Simulation summary

PBEsol run on Ta₇NbN₈ (space group #187) finished: cell volume per atom = 10.4 Å³ per atom
PBEsol run on (110) Mg₂Sc₂MnS₆ surface (space group #12), 15.7 Å film finished: calculated E_g = 0.49 eV
HSE06+D3(BJ) run on Hf₃Zr₂S₆Te₄ (space group #1), neutral sulfur vacancy (V_S) (site 4 of 6), 30-atom cell finished: mean density of states in a window of roughly ±0.4 eV centred on E_F = 0.311 states/eV per atom
HSE06 run on Pt2Au (space group I4/mmm) (remark: doubtful: it includes the strain energy of another functional's geometry) finished: E_f = 0.04 eV atom⁻¹
PET-OMat-S (machine-learned potential) run on La₈Ge₅Sb (space group #82), neutral germanium vacancy (V_Ge) (site 2 of 2), 28-atom cell, from the pure elements finished: energy of formation = 2.47 eV
SevenNet-0 (machine-learned potential) run on La₂ScPdO₆ (space group #12), sulfur substituting for oxygen (S_O) (4-fold site), 1 in 18 finished: substitutional energy = 2.24 eV
PBEsol run on MnAl (space group I41/amd), (101) surface, 13.2 Å film finished: mean density of states in a window of roughly ±0.2 eV centred on E_F = 0.729 states/eV per atom, spin polarization P close to the Fermi level = -21.40 %, maximum site-projected spin moment = 3.407 Bohr magnetons
GFN1-xTB (tight binding) run on SnGe6Si (space group Cm), neutral Si vacancy (next to 4 Ge), 48-atom cell (remark: doubtful: a label or description may not fit the structure that was computed) finished: mean density of states in a window of roughly ±0.4 eV centred on E_F = 0.216 states/eV per atom
RPA@r2SCAN run on LiCrCoIO₆ (space group #146) (remark: doubtful: it includes the strain energy of another functional's geometry) finished: E_f = -1.19 eV atom⁻¹
PBEsol run on SrLaFeSnO₆ (space group #7), manganese substituting for iron (Mn_Fe), 1 in 4 (remark: not the ground state) finished: substitutional energy = -1.10 eV
r2SCAN run on SnGe3Si2N8 (space group R-3m), B substituting for Si, 1 in 4 finished: unit-cell edge length a = 5.736 Å, unit cell dimension c = 14.55 Å, average distance from the dopant site to its 4 nearest neighbors = 1.873 Å, relative variation of the volume per atom = 0.058 %
PBEsol run on NbV2W3Mo6 (space group Cmmm), (010) surface, 4.7 Å film finished: mean density of states in a window of roughly ±0.2 eV centred on E_F = 1.632 states/eV per atom
PBEsol run on NiGe, (10-10) film, about 10 Å thick, with Ru for the outermost Ni finished: average nearest-neighbor distance ⟨d_NN⟩ = 2.412 Å, thickness excluding van der Waals radii = 8.731 Å, substituent–host nearest-neighbor distance in the film = 2.382 Å
r2SCAN run on (11-20) Cd₂Hg₂STe₃ surface (space group #160), 4.5 Å film finished: surface energy σ = 0.16 J m-2
HSE06 run on Pt2Al3 (space group P-3m1), Zr substituting for Pt, 1 in 18 finished: mean density of states in a window of roughly ±0.4 eV centred on E_F = 0.203 states/eV per atom
BEEF-vdW run on (010) Y₂ZnSn surface (space group #11), 8.4 Å film finished: electron work function = 3.46 eV
vdW-DF3-opt2 run on Ta₄Pt₅Ge₅ (space group #1), bismuth substituting for germanium (Bi_Ge) (9-fold site), 1 in 10 (remark: doubtful: it includes the strain energy of another functional's geometry) finished: substitutional energy = 1.92 eV
HSEsol+SOC run on (110) TaNbMo₂ surface (space group #123), 9.0 Å film finished: mean density of states in a window of roughly ±0.2 eV centred on E_F = 0.675 states/eV per atom
LDA run on (0001) titanium digermanide surface (space group #180), 11.3 Å film finished: mean density of states in a window of roughly ±0.2 eV centred on E_F = 0.580 states/eV per atom
r2SCAN+SOC run on Mg₄IrPtAl₂ (space group #187) (remark: doubtful: it includes the strain energy of another functional's geometry) finished: E_f = -0.65 eV atom⁻¹
HSE06 run on HfTiInN (space group #164), iron substituting for titanium (Fe_Ti), 1 in 8 finished: substitutional energy = 2.25 eV
r2SCAN+D3(BJ)-ATM run on (010) ScZrZn₂ surface (space group #63), 4.7 Å film finished: mean density of states in a window of roughly ±0.2 eV centred on E_F = 1.294 states/eV per atom
PET-OMat-S (machine-learned potential) run on InGaNAs (space group #156), cadmium substituting for indium (Cd_In), 1 in 9 finished: substitutional energy = 0.56 eV
optB88-vdW run on (110) W₆Ag surface (space group #12), 8.1 Å film finished: electron work function = 3.74 eV
N12 run on BaPdCuSb2 (space group P4/nmm), neutral Cu-on-Sb antisite (5-fold site), 30-atom cell, from the pure elements (remark: doubtful: it includes the strain energy of another functional's geometry) finished: energy of formation = 2.26 eV
HSE06+D3(BJ) run on indium sulphide (space group #55), two-dimensional structure, 2 layers finished: ionisation energy = 6.89 eV
rev-vdW-DF2 run on palladium(IV) fluoride (space group #64), two-dimensional structure, 1 layer (remark: doubtful: it includes the strain energy of another functional's geometry) finished: E_f = -1.11 eV atom⁻¹
r2SCAN+rVV10 run on AgCuO₂ (space group #194), neutral oxygen vacancy (V_O), 32-atom cell finished: mean density of states in a window of roughly ±0.4 eV centred on E_F = 0.224 states/eV per atom, spin polarization P close to the Fermi level = -24.08 %, total spin moment per cell = 13.97 Bohr magnetons, maximum site-projected spin moment = 0.981 Bohr magnetons
r2SCAN+rVV10 run on Ra2PbTeO6 (space group Fm-3m), (110) surface, 12.3 Å film finished: electron affinity χ = 3.00 eV
RS-DDH run on Cs₂GeClBr₅ (space group #107), tin substituting for germanium (Sn_Ge), 1 in 4 finished: calculated HOMO-LUMO gap = 3.109 eV
LDA run on Ba₂SrSnTe₄ (space group #38) (remark: doubtful: it includes the strain energy of another functional's geometry) finished: mixing energy relative to Ba₃SnTe₄ and Sr₃SnTe₄ in the Pmm2 structure = 12.55 meV atom⁻¹
HSE06 run on Fe2CoB2 (space group P4/mbm), (101) surface, 7.6 Å film finished: mean density of states in a window of roughly ±0.2 eV centred on E_F = 0.192 states/eV per atom, spin polarization P close to the Fermi level = 9.87 %, maximum site-projected spin moment = 3.017 Bohr magnetons